Computed values

Task: estimate the r²SCAN result for Sr3Pb4Cu2S8 (space group #2).
Answer: binding energy of a hydrogen-like donor 1.1 meV, orbital radius of a hydrogen-like donor 86.3 Å and static permittivity that screens a point charge 77.4

Task: estimate the r²SCAN result for Rb2KInSb2 (space group #72).
Answer: volume 41.5 Å³/atom

Q: What does r²SCAN give for the (001) surface of LaAsO4 (space group I41/a) (against: GaN)?
A: The semilocal ionisation energy is 7.44 eV and the semilocal electron affinity is 2.44 eV.

Q: What does r2SCAN+rVV10 give for cesium tellurate(012) surface (space group #62)?
A: The surface energy is 0.35 J/m2.

Task: estimate the r²SCAN result for Pd6Hg2Sb(110) surface (space group #65).
Answer: surface energy 1.14 J/m2

Q: What does r2SCAN+rVV10 give for Rb2HgSe (space group #225)?
A: The shear modulus is 11 GPa and the Young's modulus is 28 GPa.

Task: estimate the r²SCAN result for CaY5Al3 (space group Pnma).
Answer: shear modulus 31 GPa and Young's modulus 77 GPa

Task: estimate the HSE06 result for Nd3SmPa4O16 (space group #115) (remark: 4f levels left out).
Answer: calculated band gap 4.39 eV

Q: What does HSE06 give for CsGaTeS (space group #9)?
A: The calculated least direct gap is 3.38 eV and the calculated band gap with spin-orbit coupling is 3.03 eV.

Q: What does r2SCAN+rVV10 give for In7GeCAs7S32 (space group P1) (no spin)?
A: The volume is 24.6 Å³/atom.

Task: estimate the r²SCAN result for Fe4Ir3Al (space group P21/m).
Answer: largest atomic moment 3.31 μB, magnetisation 1.56 T, size of the spin polarisation at Fermi level 2 % and lead of parallel spins over the best other order 38 meV per magnetic atom

Task: estimate the r²SCAN result for HfTi5N5(20-1) surface (space group #12).
Answer: surface energy 1.71 J/m2

Task: estimate the HSE06 result for ZnBeS2 (space group P41212).
Answer: calculated least direct gap 4.61 eV

Task: estimate the r2SCAN+rVV10 result for Hg3ZnF4 (space group #14).
Answer: density 9.62 g/cm³, energy above competing phases 28 meV/atom and cohesive energy 2.58 eV/atom

Task: estimate the r²SCAN result for Y2HfO5 (space group #63).
Answer: volume 15.5 Å³/atom

Q: What does r²SCAN give for Ti8Pt8Ge4Si3Sb (space group #119)?
A: The bulk modulus is 167 GPa.

Q: What does G0W0@r2SCAN (with r2SCAN's spin-orbit coupling added) give for Pb2WMoO8 (space group #82)?
A: The calculated least direct gap by G0W0 with spin-orbit coupling is 4.49 eV and the calculated excess of the least direct gap over the band gap by G0W0 with spin-orbit coupling is 0.15 eV.

Task: estimate the r²SCAN result for a neutral Cu monovacancy (VCu) in L12 Cu3Ag (space group #221) (Cu-rich regime).
Answer: defect formation energy 0.77 eV

Task: estimate the r²SCAN result for ZnAlAsS (space group #9).
Answer: volume 21.2 Å³/atom

Task: estimate the r2SCAN+rVV10 result for TaNb5O8(PO4)4F2 (space group P21/c).
Answer: net moment 0.00 μB/atom

Q: What does r2SCAN+rVV10 give for Nb6Sn3C4 (space group #162)?
A: The volume is 15.1 Å³/atom.

Q: What does r²SCAN give for Hg2Cd5Zn2Te3Se6 (space group #1) (temperature: 300, carriers: electrons, doping: 19)?
A: The mobility of electrons at 300 K by AMSET along the second-best axis is 670 cm²/(V s), the share of polar phonons in the pure crystal's scattering of electrons at 300 K is 98 %, the rate at which polar phonons scatter electrons in the pure crystal at 300 K is 31.3 per ps, the mobility with 10¹⁹ electrons per cm³ at 300 K by AMSET is 702 cm²/(V s), the conductivity with 10¹⁹ electrons per cm³ at 300 K by AMSET is 1125 S/cm and the peak power factor with electrons at 300 K by AMSET along the best axis is 5.3 μW/(cm K²).

Task: estimate the r²SCAN result for GdMg11FeSi11O36 (space group #1).
Answer: bulk modulus 92 GPa

Q: What does a search for hops corrected in HSE06 (with a learned potential, which alone relaxed some or all structures) give for Ho2Ge2O7 (space group C2/m) (remark: here with no correction for the supercell's size)?
A: The migration barrier for interstitial Cu along the easiest path, by HSE06 is 0.44 eV.